Compound & Symmetry & Method & G_H [GPa] & Young's modulus (Voigt–Reuss–Hill average) [GPa] & Poisson's ratio (Voigt–Reuss–Hill average) & Isotropic aggregate V_P [km s⁻¹] & Transverse acoustic velocity v_T in polycrystalline form [km s⁻¹] & Debye temperature from elastic wave velocities [K] \\
\hline
orthorhombic FePtNi & Imm2, no. 44 & MACE-MPA-0 (machine-learned potential) & 86.58 & 229.0 & 0.322 & 5.020 & 2.571 & 363.9 \\